{"formula": "Mo-substituted Ta(110) (one host atom replaced in the top layer)", "xc": "rev-vdW-DF2", "remark": "this method missed its lab check on pure metals", "Mo_Ta defect formation energy with chemical potentials from solid Mo and solid Ta [eV]": -0.17, "segregation energy relative to the equivalent site 4.6 Å below the surface (negative if this site is favored) [eV]": 0.22}
{"formula": "gas-phase reaction PdMe2(PMe3)2 → PdMe2(PMe3) + PMe3", "xc": "a collision-limit estimate on ωB97M(2)//PBE0-D3(BJ)", "remark": "not checked against measurements", "upper bound on log10(k∞/s⁻¹) at 200 °C": 3.2, "upper bound on log10(k∞/s⁻¹) at 300 °C": 6.1, "upper bound on log10(k∞/s⁻¹) at 400 °C": 8.1}
{"formula": "NbO⁻ + F dissociation channel of isolated NbOF⁻", "xc": "ωB97M-V//ωB97X-D3(BJ)", "remark": "not checked against measurements; a ground state's spin is unsure", "0 K dissociation energy [eV]": 6.10}
{"formula": "cubic aluminum (Al)", "sg": "Fm-3m", "case": "stretched along [111] with all other stress components relaxed to a constant 8 GPa hydrostatic pressure, stress and strain in excess of their hydrostatic values", "xc": "r²SCAN", "remark": "past the first instability in r2SCAN", "enthalpy change ΔH at a tensile strain of 35% [meV per atom]": 460.7}